Within r2SCAN+U, Fr3MoF8 (I-42m) is found to have a nearest neighbours (Mo–F) of 1.99 Å and a nearest neighbours (Fr–F) of 3.00 Å. orthorhombic LiNb3O8 (Cmcm) was studied in r2SCAN, where its nearest neighbours (Nb–O) equals 1.74 Å and its nearest neighbours (Li–O) equals 1.87 Å. NbVMn (Imma) was studied in r2SCAN, where its nearest neighbours (V–V) equals 2.47 Å, its nearest neighbours (V–Mn) equals 2.48 Å and its nearest neighbours (Nb–Mn) equals 2.88 Å. monoclinic RbTaSBr4 (C2) was studied in r2SCAN+rVV10, where its nearest neighbours (Ta–S) equals 2.16 Å, its nearest neighbours (Ta–Br) equals 2.52 Å and its nearest neighbours (Rb–Br) equals 3.56 Å. monoclinic Rb3VO3S (P21/m) was studied in r2SCAN, where its nearest neighbours (V–O) equals 1.69 Å, its nearest neighbours (V–S) equals 2.24 Å and its nearest neighbours (Rb–O) equals 2.76 Å. Within r2SCAN, hexagonal Sc4C2PS (P-6m2) is found to have a nearest neighbours (Sc–C) of 2.32 Å, a nearest neighbours (Sc–S) of 2.65 Å and a nearest neighbours (Sc–P) of 2.74 Å. Within r2SCAN, tetragonal Zr2CoPt9 (P4/mmm) is found to have a nearest neighbours (Co–Pt) of 2.76 Å, a nearest neighbours (Pt–Pt) of 2.76 Å and a nearest neighbours (Zr–Pt) of 2.80 Å. Within r2SCAN, Ni2GaSi3 (C2221) is found to have a nearest neighbours (Ni–Si) of 2.37 Å and a nearest neighbours (Ni–Ga) of 2.38 Å. Within r2SCAN, triclinic Y5Rh3 (P-1) is found to have a nearest neighbours (Y–Rh) of 2.71 Å. Within r2SCAN, orthorhombic Ca3Cu2Al9 (Immm) is found to have a nearest neighbours (Cu–Al) of 2.51 Å, a nearest neighbours (Al–Al) of 2.65 Å and a nearest neighbours (Ca–Al) of 3.14 Å. CaRh2Si (P63/mmc) was studied in r2SCAN, where its nearest neighbours (Rh–Si) equals 2.36 Å, its nearest neighbours (Ca–Rh) equals 3.03 Å and its nearest neighbours (Ca–Ca) equals 3.09 Å. tetragonal Na2PdCl4 (P4/ncc) was studied in r2SCAN, where its nearest neighbours (Pd–Cl) equals 2.32 Å and its nearest neighbours (Na–Cl) equals 2.79 Å.